Calculated properties

Compound & Case & Method & Remark & ε(+1/0) − E$_{VBM}$, InP [eV] \\
\hline
O vacancy with added F near the interface of Al$_{2}$O$_{3}$ on InP(001) terminated by In & 0.1 Å into the amorphous Al2O3 from interface 1, the upper cation-terminated (001) face of InP against Al2O3 & TASK & one site in one model; includes a wider rearrangement of the stack; the same calculation in HSE06 missed its lab check & 1.11 \\